We ran PBEsol, fully quasi-harmonic on CaTl3 [Pm-3m, #221] and found that its mean linear thermal expansion coefficient at 300 K (full QHA, PBEsol) is 37.5 ppm/°C.

When ErMg3 [Pm-3m, #221] is calculated with GGA-PBEsol, the mean linear thermal expansion coefficient at 300 K (full QHA, PBEsol) is 18.3 ppm/°C and the fraction of the positive thermal expansion canceled by negative-Grüneisen modes at 300 K (PBEsol) is 0.0 %.

We ran GGA-PBEsol on Ho2MgZrAs4 [P4/mmm, #123] and found that its mean linear thermal expansion coefficient at 300 K (full QHA, PBEsol) is 12.0 ppm/°C and its fraction of the positive thermal expansion canceled by negative-Grüneisen modes at 300 K (PBEsol) is 2 %.

When Ir3Zn2Ge [P-3m1, #164] is calculated with GGA-PBEsol, the mean linear thermal expansion coefficient at 300 K (full QHA, PBEsol) is 10.6 ppm/°C and the absolute ratio of negative- to positive-Grüneisen mode contributions to thermal expansion at 300 K (PBEsol) is 0.0 %.

When BaPd2P4 [I4/mmm] is calculated with GGA-PBEsol, the mean linear thermal expansion coefficient at 300 K (full QHA, PBEsol) is 11.3 ppm/°C, the fraction of the positive thermal expansion canceled by negative-Grüneisen modes at 300 K (PBEsol) is 1 % and the mismatch between the PBEsol mean linear thermal expansion coefficient at 300 K and 21 × 10⁻⁶ K⁻¹ is 10.4 ppm/°C.

When TmHg2Zn [Fm-3m, #225] is calculated with GGA-PBEsol, the mean linear thermal expansion coefficient at 300 K (full QHA, PBEsol) is 24.6 ppm/°C and the fraction of the positive thermal expansion canceled by negative-Grüneisen modes at 300 K (PBEsol) is 0.0 %.

We ran PBEsol, fully quasi-harmonic on YSc [Fd-3m, #227] and found that its mean linear thermal expansion coefficient at 300 K (full QHA, PBEsol) is 11.9 ppm/°C.

When Li3Tl7 [P63mc] is calculated with GGA-PBEsol, the mean linear thermal expansion coefficient at 300 K (full QHA, PBEsol) is 44.0 ppm/°C, the fraction of the positive thermal expansion canceled by negative-Grüneisen modes at 300 K (PBEsol) is 0.0 % and the adiabatic temperature rise per unit pressure at 300 K (PBEsol) is 17.8 K/GPa.